1. orthorhombic (Pca2_1) Hf0.5Zr0.5O2(111) ferroelectric capacitor with Ru(0001) electrodes at zero bias, 6 cation planes thick, ordered alloy, hcp Ru strained to fit the film, abrupt single-domain model, polarization counted from cubic fluorite, with 1/2 O removed and 1/2 N added for each outermost cation at its top interface, polarized away from the top interface: r2SCAN+rVV10 (remark: not checked against measurements; includes any change in the interface's reconstruction) energy change from the stoichiometric interface (relative to O2 and N2 at 0 K, uncorrected) 2.38 eV per O replaced
2. orthorhombic (Pca2_1) Hf0.5Zr0.5O2(001) ferroelectric capacitor with Mo(110) electrodes at zero bias, 8 cation planes thick, ordered alloy, bcc Mo strained to fit the film, abrupt single-domain model, polarization counted from cubic fluorite, with 1/2 O removed and 1/2 F added for each outermost cation at its top interface, polarized toward the top interface: LDA on r2SCAN+rVV10 geometries (remark: not checked against measurements; includes any change in the interface's reconstruction) energy change from the stoichiometric interface (relative to O2 and F2 at 0 K, uncorrected) 0.35 eV per O replaced